Computed values

When Mg2Ni3Rh [No. 166] is calculated with r²SCAN, the interband ε2 (3 eV) is 8.6 and the interband ε2 (5 eV) is 6.7.